First-principles data

With r2SCAN, we obtain for the barium nickel platinum nitride Ba₂NiPtN in P4/mmm an interband ε2 averaged over 800–2500 nm of 12.
Calculations on C₇H₁₂N₁₂O₄S in P1̄ with r²SCAN+rVV10 shifted to the HSE06 gap yield a refractive index at 589 nm in a direction 38° from the b axis of 1.52, a refractive index at 589 nm for light polarized at 37° to a of 1.99 and a principal index of refraction at λ = 589 nm with vibration direction 22° from c of 2.04.
Calculations on (C6H8N4)I2 in C2/m with r²SCAN+rVV10 yield an electron effective mass at 3° from the c axis of 1.6 mₑ, an electron effective mass along b of 1.9 mₑ and an electron effective mass m* along a direction tilted 3° from the reciprocal axis a* of 9.2 mₑ.
Calculations on Rb2AgVBr6 in C2/m with HSE06 yield a theoretical bandgap energy of 2.08 eV.
Calculations on intermetallic Y₅Ag₂Ga₂ in Cmce with r2SCAN yield a ρλ product along the least favorable axis of 49.0 ×10⁻¹⁶ Ω m².
With r2SCAN, we obtain for the lanthanum copper hafnium nitride LaCuHf₂N₄ in Cmcm a density-of-states mass of conduction electrons of 2.0 mₑ, a CB effective density of states at 300 K of 6.9e+19 per cm³, an energy separation to the next conduction band of 0.00 eV, a hole mass of 0.81 mₑ, a hole density-of-states effective mass of 0.99 mₑ and an effective density of states for holes at T = 300 K of 2.5e+19 per cm³.
With r2SCAN, we obtain for the hafnium zirconium cobalt arsenide HfZrCoAs in P2₁/m a Drude plasma energy ħΩ_p of 2.42 eV, a root mean square (RMS) electron velocity on the Fermi surface of 2.61 ×10⁵ m/s, a figure of merit ρ0λ of 23.4 ×10⁻¹⁶ Ω m², a minimum unscreened plasma frequency of 2.14 eV, a largest intraband plasma frequency of 2.67 eV and a ρλ product along the best axis of 19.9 ×10⁻¹⁶ Ω m².
Calculations on intermetallic YNi₂Zn₁₀ in Fmmm with r2SCAN yield a density of states at the Fermi energy of 0.39 per eV per atom.
With r2SCAN, we obtain for the iron boride Fe₇B₃ in P6₃mc a Fe 3d PDOS at EF (states/eV/Fe atom) of 0.39 and a B 2p PDOS at EF (states/eV/B atom) of 0.15.
With r2SCAN, we obtain for intermetallic Zr₂Rh in I4/mmm a CIELAB lightness L* of 81, a CIE 1976 a* coordinate of 0.00, a b* (CIELAB color) of 3 and a chroma in the CIE L*a*b* colour space of 3.
With r2SCAN, we obtain for intermetallic FeNiPd in C2/m a ρλ product along the least favorable axis of 13.1 ×10⁻¹⁶ Ω m² and a transport spin polarisation of 63 %.
Calculations on the thallium bismuth vanadium bromide TlBiVBr₆ in P3̄1c with r²SCAN+U+rVV10 shifted to the HSE06 gap yield an ordinary-ray index of refraction at a wavelength of 589 nm of 2.22 and an index of refraction along c at a wavelength of 589 nm of 2.17.